Calculated properties

formula, symmetry, functional, result
FeHfBr6, C2/c, r2SCAN+U+rVV10, average Fe Bader charge 1.25 e; average Hf Bader charge 2.32 e; average Br Bader charge -0.60 e
NiCo2Se6, C2/m, r2SCAN+rVV10, lightness (L*) 76; CIE a* -2; colour coordinate b* -1; CIELAB chroma C* 2
ordered Sr0.25Ca0.75S, Cmmm, r²SCAN, B/G 1.45; v_l 6.26 km s⁻¹; shear wave velocity 3.75 km s⁻¹; v_m 4.15 km s⁻¹; T_Debye 427 K; minimum lattice thermal conductivity 0.91 W/m·K
La4Ga3Ge, Pmm2, r²SCAN, "number of electrons in occupied 4p states per Ga atom 2.2; gallium 4p band centre (filled states only, Fermi level at zero) -1.56 eV; number of electrons in occupied 4s states per Ge atom 1.3; germanium 4s band centre (filled states only, Fermi level at zero) -8.22 eV; number of electrons in occupied 4p states per Ge atom 2.9; germanium 4p band centre (filled states only, Fermi level at zero) -2.09 eV"